Simulation summary

With PBEsol, we obtain for a tungsten substitutional on germanium in monoclinic copper germanium telluride in Cm (1 of 5 replaced) (remark: doubtful: the average over energy may be far from the value at the Fermi level itself, and can even change the other way) an electronic DOS in a window of about ±0.4 eV centered on the Fermi energy of 0.261 states/eV per atom.
With HSE06, we obtain for a neutral vacant oxygen site (next to 2 Sc) in trigonal Ba3Sc2ZrO9 in P-3m1 (30 atoms per supercell) an electronic DOS in a window of about ±0.4 eV centered on the Fermi energy of 0.413 states/eV per atom.
Calculations on monoclinic Hf3S2SeTe3 in Cm with r²SCAN+D3(BJ) yield an electronic DOS in a window of about ±0.4 eV centered on the Fermi energy of 0.133 states/eV per atom.
Calculations on P substituting for N (site 2 of 2) in Hf7TiC6N2 in Cm (1 in 4) with HSE06 yield an electronic DOS in a window of about ±0.4 eV centered on the Fermi energy of 0.117 states/eV per atom.
Calculations on cubic Cu4ZnSn in F-43m with HSE06 yield an electronic DOS in a window of about ±0.4 eV centered on the Fermi energy of 0.214 states/eV per atom.
With r²SCAN+SOC, we obtain for a neutral Cl-on-Br antisite in Tl2WCl4Br2 in C2/m (36-atom cell) an electronic DOS in a window of about ±0.4 eV centered on the Fermi energy of 0.684 states/eV per atom.
Calculations on monoclinic NbTi5C6 in P2/m with PBEsol yield an electronic DOS in a window of about ±0.4 eV centered on the Fermi energy of 0.224 states/eV per atom.
Calculations on a molybdenum substitutional on iron in tetragonal Zr5Fe2Pd in I4/mcm (1 of 8 replaced) with HISS (remark: doubtful: the cell isn't fully relaxed) yield an electronic DOS in a window of about ±0.4 eV centered on the Fermi energy of 0.537 states/eV per atom.
Calculations on Zn substituting for Ni (site 1 of 6) in Co5Pt3Ni6 in P3m1 (16.7% Zn) with rev-vdW-DF2 yield an electronic DOS in a window of about ±0.4 eV centered on the Fermi energy of 1.126 states/eV per atom, a spin polarization near the Fermi level of -54.91 %, a net spin magnetic moment per cell of 11.49 μB and a largest local magnetic moment (spin contribution) of 1.773 μB.
Calculations on Sc substituting for Nb in NbIr in P4/mmm (1 in 16) with HSE03 yield an electronic DOS in a window of about ±0.4 eV centered on the Fermi energy of 0.705 states/eV per atom.
Calculations on a neutral Ge vacancy (site 4 of 10) in Ge10Si5C in P1 (32-atom cell) with r²SCAN yield an electronic DOS in a window of about ±0.4 eV centered on the Fermi energy of 0.124 states/eV per atom.
Calculations on orthorhombic V6MoMn in Cmmm with AM05 yield an electronic DOS in a window of about ±0.4 eV centered on the Fermi energy of 1.164 states/eV per atom.
Calculations on a neutral vacant tungsten site (site 2 of 2) in monoclinic TaW2MoSe8 in Cm (24 atoms per supercell) with r²SCAN+D3(BJ) yield an electronic DOS in a window of about ±0.4 eV centered on the Fermi energy of 0.227 states/eV per atom.
With SOGGA, we obtain for monoclinic Rh2CoRu5Ni4 in Cm an electronic DOS in a window of about ±0.4 eV centered on the Fermi energy of 1.434 states/eV per atom, a spin polarization near the Fermi level of -6.60 % and a largest local magnetic moment (spin contribution) of 1.456 μB.
Calculations on tetragonal W4Ni11Pt in I-42m with vdW-DF2 yield an electronic DOS in a window of about ±0.4 eV centered on the Fermi energy of 0.435 states/eV per atom.
Calculations on Ta2NbW4 in Cm with r²SCAN yield an electronic DOS in a window of about ±0.4 eV centered on the Fermi energy of 0.640 states/eV per atom.